## m-HfO2(-111) with surface hydroxyls present as bridging OH (2.3 nm⁻²) and terminal OH (2.3 nm⁻²), 1.31 nm² periodic slab model
r2SCAN+rVV10 results
remark: the reference surface relaxed to a lower form
E_HOMO − E_vac of the slab: -6.82 eV
conduction-band edge of the slab with respect to the vacuum level: -1.98 eV

## native oxide of Co metal (wurtzite CoO(0001) model, 5.7 bridging OH groups per nm²), inhibitor layer of bis(dimethylamino)dimethylsilane (bound by SiMe2(NMe2)2 + H* → SiC4H12N* + C2H7N), in-plane cell area 1.40 nm², areal density of 0.7 molecules/nm²
r2SCAN+rVV10 results
remark: this form may be reached only by further steps
E_HOMO − E_vac of the slab: -3.89 eV
conduction-band edge of the slab with respect to the vacuum level: -2.96 eV

## Si(100)-(2×1), with one H on each dimer atom, 2.36 nm² cell
HSE06-D3(BJ)//r2SCAN+rVV10 results
E_HOMO − E_vac of the slab: -5.63 eV
conduction-band edge of the slab with respect to the vacuum level: -3.21 eV

## Si0.5Ge0.5(100) with Si-OH and Ge-H on every dimer, zigzagging between the two sides of the row, full inhibitor layer of butanethiol (bound by BuSH → C4H9S* + H*, opening a bond of the surface), in-plane cell area 1.22 nm², areal density of 1.6 molecules/nm²
r2SCAN+rVV10 results
remark: one more molecule would fit; this layer may not form
E_HOMO − E_vac of the slab: -4.44 eV
conduction-band edge of the slab with respect to the vacuum level: -2.86 eV

## OH/H2O-terminated GaN(0001), with OH on 3/4 and H2O on 1/4 of the topmost Ga atoms, full inhibitor layer of butanethiol (bound by BuSH + OH* → C4H9S* + H2O), in-plane cell area 1.05 nm², areal density of 2.9 molecules/nm²
r2SCAN+rVV10 results
remark: another form might fill its gaps; the slab has a lower form; this layer may not form
E_HOMO − E_vac of the slab: -4.87 eV
conduction-band edge of the slab with respect to the vacuum level: -2.96 eV